Relaxed structures from a DFT study of these cases:
- a C vacancy with added 4 H near the interface of SiO2 on the polar faces of 4H-SiC
- a C vacancy near the interface of SiO2 on the polar faces of 4H-SiC

They can include metastable forms and reference structures, such as a clean host or a free molecule. Learned potentials proposed many of the starting structures, and made any amorphous part.

A periodic cell (C90H12O63Si120, charge +2), relaxed in HSE06:
285
Lattice="11.0972 0 0 -0.4268 11.089 0 -0.8096 0.6209 25.9901" pbc="T T T"
C 4.071 4.633 0.499
C 4.941 1.633 0.638
C 3.18 7.624 0.618
C 7.976 1.04 0.719
C 0.978 5.297 0.712
C 6.168 6.862 0.691
C 8.287 9.025 0.695
C 2.328 10.557 0.749
C 10.862 0.107 0.759
C 1.896 2.378 0.75
C 10.022 3.046 0.783
C 7.044 3.887 0.765
C 9.195 6.064 0.797
C 0.193 8.286 0.799
C 5.317 9.814 0.771
Si 2.761 5.852 1.147
Si 3.637 2.896 1.212
Si 7.048 10.321 1.25
Si 6.608 2.17 1.326
Si 5.749 5.129 1.27
Si 7.865 7.318 1.332
Si 4.888 8.083 1.311
Si 1.906 8.817 1.325
Si 4.045 11.039 1.339
Si 1.468 0.657 1.361
Si 0.613 3.575 1.365
Si 8.749 4.316 1.371
Si -0.216 6.581 1.422
Si 9.993 9.495 1.364
Si 9.646 1.358 1.482
C 3.629 2.896 3.146
C 2.76 5.846 3.107
C 1.479 0.664 3.247
C 6.611 2.146 3.218
C 0.625 3.605 3.249
C 8.749 4.356 3.248
C 5.743 5.111 3.178
C 7.889 7.317 3.223
C 4.892 8.069 3.202
C 1.915 8.805 3.22
C 7.05 10.306 3.176
C 4.049 11.03 3.224
C 9.619 1.381 3.321
C -0.211 6.569 3.282
C 10.013 9.518 3.254
Si 6.188 0.421 3.825
Si 3.195 1.17 3.816
Si 5.326 3.384 3.797
Si 2.344 4.129 3.776
Si 7.455 5.593 3.823
Si 4.46 6.34 3.787
Si 1.504 7.076 3.823
Si 6.605 8.568 3.812
Si 3.618 9.299 3.834
Si 0.225 1.892 3.9
Si 8.321 2.631 3.854
Si 10.456 4.842 3.872
Si 9.593 7.803 3.871
Si 0.631 10.025 3.862
Si 8.739 10.746 3.88
C 6.19 0.408 5.723
C 3.197 1.161 5.726
C 8.33 2.632 5.737
C 5.33 3.377 5.705
C 2.34 4.137 5.689
C 7.465 5.595 5.727
C 4.466 6.339 5.707
C 1.495 7.086 5.732
C 6.603 8.56 5.724
C 3.62 9.29 5.736
C 0.221 1.895 5.785
C 10.454 4.85 5.763
C 9.596 7.807 5.763
C 0.636 10.032 5.77
C 8.739 10.751 5.769
Si 6.627 2.133 6.3
Si 3.606 2.894 6.27
Si 5.759 5.109 6.288
Si 2.758 5.858 6.31
Si 7.878 7.327 6.344
Si 4.9 8.063 6.346
Si 4.056 11.007 6.329
Si 1.499 0.669 6.386
Si 9.6 1.39 6.362
Si 0.647 3.628 6.357
Si 8.742 4.355 6.351
Si -0.21 6.58 6.354
Si 1.921 8.805 6.373
Si 10.025 9.531 6.384
Si 7.032 10.272 6.372
C 9.601 1.385 8.246
C 6.634 2.121 8.176
C 3.597 2.909 8.173
C 8.735 4.351 8.248
C 5.76 5.11 8.214
C -0.203 6.585 8.241
C 7.873 7.326 8.231
C 4.058 11.007 8.234
C 1.51 0.681 8.299
C 0.654 3.63 8.252
C 2.747 5.866 8.252
C 4.9 8.057 8.258
C 1.927 8.808 8.282
C 10.03 9.536 8.278
C 7.032 10.271 8.281
Si 4.042 4.645 8.565
Si 4.912 1.672 8.679
Si 10.048 3.099 8.839
Si 7.005 3.823 8.815
Si 9.171 6.109 8.817
Si 7.903 0.905 8.887
Si 1.918 2.416 8.921
Si 1.042 5.344 8.901
Si 6.181 6.832 8.883
Si 3.204 7.581 8.91
Si 0.215 8.305 8.894
Si 8.317 9.037 8.894
Si 5.329 9.777 8.903
Si 2.369 10.538 8.904
Si -0.638 11.263 8.902
H 4.869 1.862 10.121
H 3.971 3.867 10.141
C 10.037 3.079 10.706
C 6.932 3.752 10.689
C 9.159 6.092 10.669
C 7.947 0.874 10.815
C 1.039 5.339 10.814
C 6.172 6.766 10.787
C 3.202 7.545 10.823
C 0.219 8.299 10.788
C 8.318 9.012 10.794
C 5.346 9.718 10.822
C 2.415 10.573 10.813
C -0.622 11.257 10.801
C 1.873 2.438 10.861
C 4.022 4.542 11.024
Si 8.723 4.326 11.098
Si 1.501 0.68 11.433
H 5.595 0.981 11.438
Si 5.796 5.04 11.446
Si -0.261 6.563 11.4
Si 7.89 7.271 11.393
Si 1.919 8.798 11.433
Si 10.032 9.53 11.399
Si 7.058 10.234 11.449
Si 9.643 1.401 11.464
Si 0.557 3.634 11.473
Si 2.71 5.851 11.488
Si 4.916 7.997 11.479
H 4.271 1.85 11.642
Si 6.804 2.096 11.576
Si 4.086 10.814 11.622
Si 3.365 2.963 11.857
C 8.714 4.32 12.823
C 1.49 0.676 13.288
C 5.812 5.062 13.309
C -0.292 6.529 13.297
C 7.897 7.251 13.284
C 1.881 8.799 13.301
C 10.018 9.548 13.263
C 7.023 10.263 13.333
C 9.588 1.439 13.441
C 0.54 3.627 13.425
C 2.761 5.853 13.389
C 4.916 8.034 13.417
C 6.617 2.161 13.451
C 4.026 10.954 13.483
C 3.502 2.96 13.729
Si 7.634 5.428 13.819
Si 8.375 2.879 13.924
Si 10.18 4.796 13.851
Si 1.404 7.082 13.918
Si 9.588 7.808 13.856
Si 0.609 10.04 13.904
Si 8.735 10.756 13.947
Si 6.187 0.395 14.03
Si 0.227 1.867 14.019
Si 4.54 6.286 13.957
Si 6.665 8.505 13.974
Si 3.145 1.118 14.071
Si 5.343 3.42 14.061
Si 3.548 9.177 14.09
Si 2.165 4.237 14.175
C 8.73 4.417 15.148
H 1.247 7.175 15.364
O 9.528 7.931 15.48
O 0.619 10.196 15.543
O 6.071 0.417 15.63
O 4.767 6.151 15.573
O 6.987 8.543 15.594
O 8.728 10.491 15.567
O 2.945 0.917 15.675
O 0.447 1.659 15.665
O 5.58 3.652 15.664
O 1.798 4.585 15.734
O 3.304 8.9 15.681
H 8.725 4.46 16.233
Si 8.479 8.984 16.151
Si 1.487 0.505 16.276
Si 5.148 4.924 16.58
Si 6.224 0.743 17.202
H 10.428 1.878 17.151
Si 2.326 5.16 17.17
O 2.411 6.768 17.151
Si 3.065 8.249 17.172
O 7.461 1.763 17.332
O 3.799 4.532 17.361
O 6.191 5.326 17.726
O 8.729 8.926 17.712
O 4.89 1.469 17.768
O 4.533 8.185 17.813
O 6.063 10.4 17.91
O 1.159 11.486 17.867
O 10.021 1.582 17.971
O 2.083 9.13 18.093
Si 8.599 2.169 18.409
O 1.47 4.603 18.409
O 8.674 3.793 18.513
O 8.918 6.476 18.731
Si 5.558 9.066 18.686
Si 8.366 7.98 18.973
Si 1.449 10.322 18.99
O 6.758 8.07 19.087
Si 4.532 2.215 19.17
O 2.968 2.595 19.279
Si 5.846 5.049 19.329
O 5.445 3.494 19.437
Si 8.675 5.071 19.513
Si 1.871 3.689 19.705
O 0.039 9.994 19.674
O 8.165 1.459 19.791
H 4.794 5.932 19.825
O 4.808 9.548 20.011
O 0.522 2.979 20.238
O 7.207 5.222 20.179
O 2.474 10.674 20.208
O 4.94 1.157 20.306
O 9.023 8.59 20.296
O 9.784 4.841 20.651
Si 4.028 10.766 20.704
Si 10.07 9.684 20.845
O 2.442 4.626 20.921
Si 8.664 1.164 21.294
Si -0.527 3.593 21.322
O 9.239 10.982 21.327
O 9.515 2.466 21.755
O 1.06 6.694 21.762
O -0.243 9.016 22.091
O 7.339 0.927 22.209
Si 1.647 5.244 22.196
O 4.507 10.675 22.246
O 0.397 4.227 22.513
Si 0.2 7.631 22.762
Si 5.623 11.523 23.073
O 9.977 6.787 23.209
O 2.525 5.51 23.529
O 5.237 1.572 23.846
O 1.149 7.917 24.049
O 8.831 4.46 24.114
O 4.117 3.702 24.222
O 9.777 2.032 24.327
O 5.087 5.989 24.312
O 3.945 8.181 24.268
O 6.69 8.244 24.28
O 2.395 10.115 24.332
O 8.719 10.375 24.339
O 6.17 10.65 24.307
O 0.008 11.24 24.333
O 2.63 1.584 24.365
Si 9.596 5.872 24.472
Si 3.688 5.176 24.601
Si 4.081 2.206 24.741
Si 5.33 7.514 24.808
Si 2.45 8.561 24.753
Si 7.326 9.669 24.827
Si 1.508 11.319 24.892
Si 9.642 11.624 24.882
Si 8.807 3.117 25.045
O 7.463 2.134 25.338
O -0.095 5.657 25.297
O 8.567 6.766 25.359
H 1.003 3.007 25.646
H 6.266 4.498 25.661
H -0.638 8.86 25.694
H 4.479 10.443 25.669

A periodic cell (C90H12O63Si120, charge +1, net moment 1 μB), relaxed in HSE06:
285
Lattice="11.0972 0 0 -0.4268 11.089 0 -0.8096 0.6209 25.9901" pbc="T T T"
C 4.068 4.632 0.505
C 4.94 1.632 0.647
C 3.177 7.622 0.625
C 7.973 1.042 0.728
C 0.977 5.297 0.721
C 6.165 6.86 0.699
C 8.283 9.025 0.702
C 10.859 0.108 0.767
C 1.894 2.378 0.759
C 10.021 3.047 0.791
C 7.041 3.887 0.775
C 9.193 6.064 0.805
C 0.19 8.285 0.804
C 5.314 9.813 0.779
C 2.326 10.556 0.758
Si 3.635 2.895 1.226
Si 2.76 5.85 1.162
Si 6.606 2.172 1.341
Si 5.745 5.127 1.285
Si 7.863 7.317 1.345
Si 4.885 8.081 1.324
Si 1.903 8.815 1.336
Si 7.044 10.321 1.262
Si 1.467 0.657 1.374
Si 0.613 3.575 1.379
Si 8.746 4.317 1.384
Si -0.217 6.581 1.433
Si 9.99 9.495 1.374
Si 4.042 11.039 1.352
Si 9.643 1.359 1.493
C 2.759 5.843 3.116
C 6.606 2.148 3.229
C 3.627 2.896 3.155
C 5.738 5.109 3.188
C 7.885 7.315 3.231
C 4.889 8.065 3.21
C 1.912 8.801 3.226
C 7.046 10.306 3.184
C 4.045 11.03 3.233
C 1.477 0.663 3.255
C 9.614 1.382 3.329
C 0.625 3.605 3.257
C 8.745 4.356 3.258
C -0.212 6.569 3.289
C 10.01 9.517 3.259
Si 6.185 0.422 3.838
Si 3.192 1.173 3.834
Si 5.32 3.385 3.82
Si 2.344 4.128 3.797
Si 7.446 5.591 3.844
Si 4.456 6.335 3.81
Si 1.506 7.069 3.842
Si 6.602 8.567 3.824
Si 3.615 9.296 3.843
Si 0.222 1.891 3.911
Si 8.315 2.631 3.869
Si 10.454 4.842 3.882
Si 9.59 7.8 3.881
Si 0.628 10.022 3.872
Si 8.736 10.745 3.89
C 6.186 0.41 5.733
C 3.195 1.167 5.739
C 8.322 2.632 5.75
C 5.323 3.377 5.723
C 2.34 4.135 5.705
C 7.449 5.591 5.741
C 4.462 6.335 5.72
C 1.503 7.072 5.744
C 6.6 8.56 5.729
C 3.616 9.284 5.737
C 0.216 1.894 5.79
C 10.451 4.849 5.764
C 9.594 7.804 5.767
C 0.634 10.027 5.772
C 8.736 10.75 5.774
Si 6.617 2.139 6.318
Si 3.603 2.907 6.318
Si 5.737 5.105 6.347
Si 4.048 11.001 6.326
Si 1.495 0.665 6.393
Si 9.595 1.39 6.371
Si 0.646 3.629 6.366
Si 8.739 4.362 6.358
Si 2.77 5.843 6.371
Si -0.206 6.578 6.362
Si 7.874 7.323 6.353
Si 4.896 8.056 6.356
Si 1.918 8.794 6.38
Si 10.022 9.528 6.391
Si 7.028 10.27 6.382
C 9.593 1.389 8.249
C 6.615 2.127 8.209
C 3.592 2.906 8.212
C 0.651 3.631 8.25
C 8.742 4.357 8.242
C 5.731 5.101 8.242
C -0.2 6.584 8.242
C 7.87 7.327 8.234
C 4.051 10.984 8.23
C 1.499 0.672 8.295
C 2.768 5.835 8.278
C 4.897 8.051 8.256
C 1.925 8.799 8.28
C 10.025 9.534 8.279
C 7.027 10.274 8.284
Si 4.881 1.651 8.616
Si 10.048 3.106 8.839
Si 7.008 3.86 8.818
Si 9.176 6.116 8.818
Si 7.896 0.908 8.9
Si 1.91 2.409 8.919
Si 4.037 4.598 8.91
Si 1.058 5.348 8.906
Si 6.175 6.819 8.884
Si 3.2 7.559 8.912
Si 0.214 8.303 8.896
Si 8.313 9.038 8.898
Si 5.329 9.761 8.91
Si 2.355 10.526 8.909
Si -0.646 11.263 8.903
H 4.641 1.744 10.128
H 5.526 2.129 10.474
C 10.041 3.094 10.703
C 7.006 3.849 10.68
C 9.181 6.126 10.668
C 7.938 0.897 10.818
C 1.853 2.439 10.835
C 4.035 4.578 10.837
C 1.051 5.347 10.819
C 6.18 6.789 10.783
C 3.204 7.558 10.822
C 0.218 8.306 10.788
C 8.316 9.032 10.793
C 5.345 9.702 10.817
C 2.391 10.555 10.809
C -0.63 11.266 10.797
Si 8.757 4.368 11.094
Si 1.497 0.687 11.418
H 5.506 0.923 11.442
Si 5.773 5.066 11.403
Si -0.245 6.574 11.399
Si 7.892 7.287 11.387
Si 1.917 8.801 11.427
Si 10.031 9.54 11.395
Si 7.044 10.253 11.441
Si 9.635 1.414 11.455
Si 6.809 2.18 11.535
Si 0.565 3.641 11.463
Si 2.754 5.846 11.467
Si 4.919 8.003 11.472
H 4.182 1.769 11.575
Si 4.075 10.825 11.602
Si 3.409 3.015 11.683
C 8.73 4.336 12.819
C 1.484 0.685 13.273
C 5.811 5.074 13.278
C -0.287 6.537 13.297
C 7.901 7.265 13.28
C 1.881 8.802 13.298
C 10.02 9.559 13.261
C 7.02 10.274 13.326
C 9.586 1.451 13.432
C 6.616 2.178 13.418
C 0.544 3.635 13.418
C 2.77 5.862 13.373
C 4.918 8.042 13.414
C 4.014 10.944 13.483
C 3.52 2.975 13.605
Si 7.632 5.438 13.798
Si 9.593 7.817 13.848
Si 8.371 2.89 13.906
Si 10.186 4.804 13.851
Si 4.545 6.291 13.938
Si 1.413 7.083 13.906
Si 0.617 10.05 13.892
Si 8.732 10.769 13.934
Si 6.176 0.411 13.999
Si 3.151 1.146 14.013
Si 0.226 1.878 14.005
Si 5.335 3.429 14.003
Si 6.664 8.517 13.965
Si 2.191 4.234 14.122
Si 3.548 9.187 14.083
C 8.721 4.423 15.14
H 1.26 7.164 15.353
O 9.535 7.943 15.475
O 0.653 10.214 15.533
O 6.083 0.446 15.606
O 2.945 0.999 15.632
O 5.547 3.64 15.621
O 4.775 6.151 15.56
O 6.99 8.556 15.589
O 8.732 10.506 15.559
O 0.431 1.662 15.657
O 1.862 4.554 15.705
O 3.307 8.901 15.681
Si 8.483 8.998 16.135
Si 1.51 0.535 16.245
H 8.705 4.464 16.225
Si 5.158 4.914 16.547
H 10.407 1.819 17.115
Si 2.351 5.147 17.142
O 2.418 6.757 17.142
Si 6.223 0.752 17.177
Si 3.064 8.242 17.16
O 7.456 1.774 17.338
O 3.828 4.542 17.375
O 6.221 5.299 17.687
O 8.74 8.94 17.699
O 4.888 1.471 17.757
O 4.528 8.185 17.817
O 1.194 11.494 17.841
O 6.058 10.405 17.885
O 10.021 1.571 17.961
O 2.076 9.114 18.089
Si 8.606 2.169 18.402
O 1.483 4.592 18.38
O 8.695 3.792 18.514
O 8.932 6.484 18.723
Si 5.565 9.072 18.667
Si 8.378 7.99 18.953
Si 1.463 10.329 18.966
O 6.769 8.077 19.065
Si 4.54 2.218 19.158
O 2.977 2.598 19.284
Si 5.857 5.046 19.287
O 5.457 3.494 19.428
Si 8.683 5.077 19.501
Si 1.876 3.696 19.687
O 0.052 10.022 19.67
O 8.175 1.465 19.791
H 4.806 5.938 19.769
O 4.838 9.557 20.007
O 0.524 2.991 20.224
O 7.21 5.23 20.153
O 2.494 10.675 20.184
O 4.954 1.163 20.296
O 9.037 8.601 20.277
O 9.782 4.85 20.652
Si 4.044 10.771 20.69
Si 10.081 9.693 20.833
O 2.44 4.638 20.906
Si 8.67 1.169 21.293
Si -0.523 3.6 21.313
O 9.244 10.984 21.328
O 9.526 2.469 21.753
O 1.061 6.697 21.763
O -0.239 9.015 22.08
O 7.345 0.935 22.211
Si 1.652 5.246 22.191
O 4.512 10.683 22.236
O 0.404 4.227 22.506
Si 0.2 7.634 22.763
Si 5.626 11.527 23.072
O 9.978 6.79 23.216
O 2.531 5.506 23.523
O 5.235 1.573 23.848
O 1.15 7.92 24.048
O 8.836 4.46 24.12
O 4.116 3.7 24.23
O 9.772 2.031 24.333
O 5.084 5.99 24.317
O 3.942 8.182 24.275
O 6.685 8.245 24.289
O 2.392 10.115 24.34
O 8.718 10.376 24.347
O 6.17 10.65 24.303
O 0.006 11.243 24.341
O 2.631 1.581 24.373
Si 9.598 5.874 24.481
Si 3.686 5.175 24.609
Si 4.082 2.205 24.752
Si 5.326 7.513 24.82
Si 2.448 8.561 24.764
Si 7.323 9.671 24.836
Si 1.506 11.319 24.904
Si 9.64 11.625 24.893
Si 8.806 3.119 25.056
O 7.459 2.137 25.346
O -0.093 5.662 25.303
O 8.563 6.763 25.365
H 1.002 3.006 25.655
H 6.263 4.498 25.671
H -0.641 8.86 25.7
H 4.475 10.443 25.677

A periodic cell (C90H12O63Si120, charge +1, net moment 1 μB), relaxed in HSE06:
285
Lattice="11.0972 0 0 -0.4268 11.089 0 -0.8096 0.6209 25.9901" pbc="T T T"
C 4.065 4.631 0.499
C 4.937 1.63 0.642
C 3.174 7.621 0.621
C 7.968 1.04 0.725
C 0.973 5.296 0.717
C 6.162 6.859 0.695
C 8.279 9.024 0.699
C 10.855 0.107 0.763
C 1.89 2.377 0.754
C 10.016 3.046 0.787
C 7.037 3.886 0.772
C 9.188 6.062 0.801
C 0.185 8.284 0.799
C 5.31 9.811 0.775
C 2.321 10.555 0.752
Si 3.631 2.895 1.221
Si 2.756 5.849 1.158
Si 6.601 2.171 1.338
Si 5.741 5.126 1.282
Si 7.858 7.316 1.342
Si 4.882 8.08 1.32
Si 1.898 8.813 1.331
Si 7.04 10.32 1.26
Si 4.038 11.037 1.347
Si 1.462 0.656 1.369
Si 0.609 3.574 1.375
Si 8.741 4.315 1.382
Si -0.222 6.58 1.429
Si 9.986 9.494 1.371
Si 9.638 1.358 1.49
C 3.624 2.896 3.149
C 2.755 5.842 3.112
C 1.471 0.662 3.249
C 6.601 2.147 3.225
C 5.734 5.109 3.185
C 7.88 7.314 3.229
C 4.885 8.064 3.205
C 1.906 8.799 3.22
C 7.041 10.306 3.181
C 4.04 11.028 3.228
C 9.609 1.381 3.326
C 0.62 3.604 3.253
C 8.74 4.355 3.255
C -0.218 6.567 3.284
C 10.004 9.516 3.255
Si 6.178 0.422 3.836
Si 3.187 1.173 3.828
Si 5.316 3.385 3.818
Si 2.341 4.127 3.793
Si 7.442 5.59 3.842
Si 4.453 6.335 3.808
Si 1.501 7.067 3.836
Si 6.597 8.567 3.822
Si 3.609 9.293 3.836
Si 0.217 1.89 3.906
Si 8.309 2.63 3.868
Si 10.449 4.84 3.878
Si 9.586 7.799 3.878
Si 0.623 10.021 3.866
Si 8.731 10.745 3.887
C 6.177 0.41 5.73
C 3.187 1.167 5.729
C 8.314 2.631 5.748
C 5.32 3.379 5.72
C 2.338 4.133 5.699
C 7.447 5.592 5.74
C 4.461 6.336 5.72
C 1.497 7.067 5.736
C 6.595 8.563 5.729
C 3.608 9.281 5.725
C 0.209 1.893 5.785
C 10.447 4.846 5.761
C 9.589 7.803 5.765
C 0.627 10.024 5.766
C 8.729 10.751 5.773
Si 6.607 2.138 6.323
Si 3.601 2.904 6.317
Si 5.736 5.105 6.346
Si 4.035 10.998 6.319
Si 1.49 0.664 6.384
Si 9.588 1.392 6.369
Si 0.645 3.627 6.36
Si 8.735 4.359 6.357
Si 2.767 5.84 6.363
Si -0.211 6.574 6.356
Si 7.87 7.325 6.351
Si 4.89 8.061 6.353
Si 1.912 8.789 6.368
Si 10.016 9.527 6.387
Si 7.02 10.276 6.381
C 6.607 2.13 8.207
C 3.595 2.904 8.2
C 0.653 3.628 8.246
C 8.738 4.354 8.245
C 5.735 5.104 8.245
C -0.206 6.578 8.238
C 7.867 7.332 8.234
C 4.027 10.983 8.2
C 1.491 0.668 8.286
C 9.587 1.392 8.25
C 2.768 5.835 8.272
C 4.893 8.063 8.261
C 1.913 8.787 8.266
C 10.017 9.534 8.278
C 7.018 10.285 8.287
Si 4.872 1.641 8.669
Si 10.052 3.106 8.836
Si 7.003 3.849 8.822
Si 9.169 6.114 8.815
Si 7.884 0.925 8.9
Si 1.922 2.403 8.898
Si 4.039 4.593 8.894
Si 1.06 5.345 8.897
Si 6.17 6.831 8.88
Si 3.195 7.559 8.903
Si 0.203 8.296 8.888
Si 8.301 9.047 8.896
Si 5.306 9.793 8.899
Si 2.341 10.511 8.888
Si -0.653 11.264 8.896
H 4.744 1.597 10.107
C 10.067 3.098 10.704
C 7.015 3.858 10.688
C 9.173 6.128 10.669
C 7.93 0.93 10.83
C 1.908 2.414 10.819
C 4.05 4.584 10.82
C 1.062 5.343 10.813
C 6.17 6.833 10.784
C 3.202 7.558 10.817
C 0.192 8.287 10.782
C 8.295 9.053 10.795
C 5.301 9.823 10.824
C 2.316 10.485 10.789
C -0.646 11.268 10.793
Si 8.769 4.373 11.1
Si 1.486 0.667 11.406
H 5.586 1.365 11.392
Si 5.781 5.092 11.4
Si -0.249 6.563 11.393
Si 7.89 7.304 11.386
Si 1.885 8.769 11.419
Si 10.02 9.54 11.392
Si 7.029 10.291 11.45
Si 9.645 1.427 11.462
H 5.211 2.381 11.473
Si 0.605 3.632 11.456
Si 2.764 5.841 11.462
Si 4.902 8.058 11.472
H 3.985 1.345 11.577
Si 6.885 2.253 11.623
Si 3.491 2.972 11.637
Si 3.937 10.864 11.609
C 8.757 4.323 12.829
C 1.507 0.676 13.264
C 5.837 5.076 13.278
C -0.269 6.534 13.291
C 7.917 7.267 13.278
C 1.892 8.79 13.296
C 10.033 9.557 13.259
C 7.037 10.279 13.333
C 9.617 1.451 13.441
C 0.582 3.627 13.409
C 2.796 5.854 13.365
C 4.931 8.048 13.411
C 6.701 2.188 13.502
C 4.032 10.937 13.491
C 3.583 2.94 13.557
Si 10.222 4.804 13.846
Si 7.665 5.439 13.8
Si 9.611 7.815 13.846
Si 4.568 6.292 13.935
Si 1.431 7.07 13.903
Si 0.633 10.043 13.888
Si 8.753 10.77 13.938
Si 6.202 0.409 14.017
Si 3.173 1.135 14.011
Si 0.256 1.871 14.001
Si 8.425 2.894 13.959
Si 5.382 3.428 14.015
Si 6.68 8.519 13.964
Si 2.237 4.216 14.095
Si 3.562 9.178 14.086
C 8.778 4.443 15.154
H 1.274 7.135 15.351
O 9.551 7.94 15.473
O 0.672 10.214 15.528
O 6.071 0.412 15.621
O 2.956 1.01 15.63
O 5.548 3.654 15.633
O 4.791 6.163 15.56
O 7.004 8.554 15.588
O 8.749 10.502 15.563
O 0.448 1.66 15.655
O 1.935 4.518 15.687
O 3.311 8.891 15.682
Si 8.498 8.993 16.135
Si 1.525 0.534 16.245
H 8.776 4.505 16.238
Si 5.176 4.933 16.557
H 10.417 1.819 17.114
Si 2.371 5.135 17.133
O 2.417 6.746 17.132
Si 6.228 0.738 17.185
Si 3.066 8.231 17.16
O 7.465 1.76 17.329
O 3.854 4.563 17.4
O 6.242 5.31 17.695
O 8.746 8.931 17.699
O 4.897 1.464 17.76
O 4.53 8.174 17.82
O 1.208 11.487 17.839
O 6.065 10.395 17.9
O 10.028 1.565 17.958
O 2.078 9.103 18.09
Si 8.611 2.16 18.397
O 1.488 4.57 18.355
O 8.698 3.784 18.508
O 8.939 6.475 18.718
Si 5.568 9.059 18.674
Si 8.383 7.98 18.953
Si 1.468 10.321 18.966
O 6.774 8.065 19.067
Si 4.553 2.213 19.161
O 2.991 2.596 19.283
Si 5.871 5.042 19.294
O 5.475 3.487 19.426
Si 8.693 5.068 19.498
Si 1.882 3.691 19.676
O 0.056 10.018 19.667
O 8.177 1.458 19.785
H 4.82 5.929 19.782
O 4.838 9.543 20.012
O 0.534 2.98 20.215
O 7.224 5.222 20.159
O 2.499 10.667 20.183
O 4.962 1.154 20.297
O 9.044 8.591 20.275
O 9.798 4.841 20.642
Si 4.049 10.763 20.692
Si 10.084 9.687 20.831
O 2.438 4.644 20.888
Si 8.672 1.162 21.288
Si -0.512 3.589 21.306
O 9.244 10.976 21.322
O 9.533 2.461 21.744
O 1.056 6.693 21.757
O -0.236 9.012 22.079
O 7.347 0.932 22.206
Si 1.655 5.244 22.18
O 4.515 10.678 22.238
O 0.414 4.217 22.497
Si 0.199 7.629 22.76
Si 5.627 11.527 23.071
O 9.975 6.786 23.211
O 2.535 5.505 23.511
O 5.233 1.574 23.84
O 1.149 7.912 24.045
O 8.833 4.458 24.115
O 4.113 3.699 24.225
O 9.765 2.029 24.328
O 5.083 5.989 24.312
O 3.94 8.18 24.271
O 6.681 8.246 24.284
O 2.385 10.111 24.333
O 8.716 10.373 24.343
O 6.171 10.653 24.303
O 0.003 11.245 24.336
O 2.631 1.578 24.366
Si 9.593 5.872 24.478
Si 3.685 5.174 24.603
Si 4.08 2.204 24.747
Si 5.324 7.512 24.817
Si 2.445 8.559 24.761
Si 7.321 9.669 24.834
Si 1.503 11.318 24.899
Si 9.636 11.624 24.89
Si 8.801 3.117 25.053
O 7.454 2.136 25.342
O -0.097 5.662 25.299
O 8.557 6.761 25.361
H 0.998 3.006 25.649
H 6.259 4.497 25.668
H -0.648 8.859 25.695
H 4.472 10.441 25.673
